| formula | case | functional | remark | result |
|---|---|---|---|---|
| amorphous InGaZnO<sub>4</sub> | Zn atom (bonded to 4 O; 3.51 Å from the defect) at an O vacancy (charge 0; the missing O was bonded to 1 In and 2 Ga; nearest metals Ga at 1.9 Å, In at 2.2 Å, Ga at 3.0 Å, In at 3.0 Å and Zn at 3.5 Å) | LAK on r2SCAN geometries | such values missed their lab check; a learned potential made the glass; includes a lasting rearrangement of the glass | C_Q(⁶⁷Zn) 17.9 MHz |
| amorphous oxide of In and Zn in the atomic ratio 1:1 | Zn atom (bonded to 5 O at 1.93 to 2.41 Å), defect-free, melt-quenched sample 1 | HSE06 on r2SCAN geometries | such values missed their lab check; a learned potential made the glass | C_Q(⁶⁷Zn) 22.4 MHz |
| amorphous oxide of In and Zn in the atomic ratio 1:3 | Zn atom (bonded to 4 O; 3.00 Å from the defect) at interstitial H (charge -1; as H on metal; nearest metals Zn at 1.6 Å, Zn at 1.9 Å, In at 2.7 Å, Zn at 2.9 Å and Zn at 2.9 Å) | LAK on r2SCAN geometries | such values missed their lab check; a learned potential made the glass; usually not the lowest form at this charge; includes a lasting rearrangement of the glass | C_Q(⁶⁷Zn) -14.1 MHz |
| amorphous In-Ga-Zn oxide (In:Ga:Zn = 1:1:2) | Zn atom (bonded to 4 O at 1.93 to 2.08 Å), defect-free, quenched sample 3 | DFT (r2SCAN) | such values missed their lab check; a learned potential made the glass | C_Q(⁶⁷Zn) -18.0 MHz; quadrupolar asymmetry 0.66 |
| amorphous multicomponent oxide with In, Ga and Zn cations in a mole ratio of 1:3:6 | Zn atom (bonded to 4 O; 2.52 Å from the defect) at interstitial H (charge +1; as a hydroxyl; nearest metals Zn at 2.5 Å, In at 2.5 Å, Zn at 2.8 Å, In at 2.8 Å and Zn at 2.8 Å) | LAK on r2SCAN geometries | such values missed their lab check; a learned potential made the glass; the sign means little, as η is near 1 | C_Q(⁶⁷Zn) 27.9 MHz |
| amorphous In-Ga-Zn oxide (In:Ga:Zn = 3:2:1) | Zn atom (bonded to 4 O; 3.92 Å from the defect) at an O vacancy (charge +2; the missing O was bonded to 4 In; nearest metals In at 2.4 Å, In at 2.6 Å, In at 2.6 Å, In at 2.7 Å and Ga at 3.8 Å) | HSE06 on r2SCAN geometries | such values missed their lab check; a learned potential made the glass | C_Q(⁶⁷Zn) 17.7 MHz |
| amorphous oxide of In and Zn in the atomic ratio 1:5 | Zn atom (bonded to 4 O; 2.57 Å from the defect) at interstitial H (charge +1; as a hydroxyl; nearest metals Zn at 2.5 Å, Zn at 2.5 Å, Zn at 2.5 Å, Zn at 2.6 Å and Zn at 2.7 Å) | DFT (r2SCAN) | such values missed their lab check; a learned potential made the glass | C_Q(⁶⁷Zn) 17.4 MHz; quadrupolar asymmetry 0.64 |
| amorphous multicomponent oxide with In, Ga and Zn cations in a mole ratio of 1:1:4 | Zn atom (bonded to 4 O; 2.53 Å from the defect) at an O vacancy holding two H (charge +2; as one H on metal and a hydroxyl; the missing O was bonded to 1 In and 3 Zn; nearest metals Zn at 1.9 Å, Zn at 2.0 Å, Zn at 2.4 Å, In at 2.6 Å and Ga at 3.1 Å) | HSE06 on r2SCAN geometries | such values missed their lab check; a learned potential made the glass | C_Q(⁶⁷Zn) -32.5 MHz |